Calculated properties

m-ZrO2, Se at the O position, charge +1, spin 1/2, on the O site with 3 Zr at a mean 2.09 Å, about C1 symmetry, nucleus: O with 4 Zr at 2.14 to 2.36 Å, 2.96 Å from the atom with the most spin by PBEsol on HSE06 geometries (remark: this charge is never the stable one) → a_iso(¹⁷O) -8.35 MHz, axial component of the ¹⁷O hyperfine tensor, (A∥ − A_iso)/2 -2.87 MHz, quadrupolar coupling constant χ of oxygen-17 -0.83 MHz, Voronoi spin population of the atom 0.020 electrons
zircon-type HfSiO4, complex of an interstitial H atom and La at the Hf position, charge +1, spin 1/2, about C1 symmetry, nucleus: O with 1 Si at 1.66 Å and 2 Hf at 2.19 to 2.30 Å, 2.24 Å from the atom with the most spin by r2SCAN on HSE06 geometries (remark: the defect's images may have set the spin's place; in a test radical the isotropic part was over 25% off the all-electron value) → a_iso(¹⁷O) -66.6 MHz, axial component of the ¹⁷O hyperfine tensor, (A∥ − A_iso)/2 -56.5 MHz
ordered Hf0.5Zr0.5O2 (Pc), Ta at the Hf position, polar orthorhombic phase, Hf and Zr in alternate (001) planes, charge 0, spin 1/2, about C1 symmetry, nucleus: O with 1 Ta at 2.09 Å, 2 Zr at 2.14 to 2.25 Å and 1 Hf at 2.28 Å, 2.09 Å from the atom with the most spin by DD-PBE0 on HSE06 geometries → a_iso(¹⁷O) 2.29 MHz, axial component of the ¹⁷O hyperfine tensor, (A∥ − A_iso)/2 -2.45 MHz, quadrupolar coupling constant χ of oxygen-17 -1.65 MHz, Voronoi spin population of the atom 0.025 electrons
argutite (GeO2), complex of a vacant Ge site and Si at the Ge position, charge -2, spin 1, about C1 symmetry, nucleus: O with 3 Ge at 1.88 to 1.93 Å, 2.48 Å from the atom with the most spin by DD-PBE0 on HSE06 geometries → a_iso(¹⁷O) -7.48 MHz, axial component of the ¹⁷O hyperfine tensor, (A∥ − A_iso)/2 -6.27 MHz, quadrupolar coupling constant χ of oxygen-17 7.15 MHz, Voronoi spin population of the atom 0.066 electrons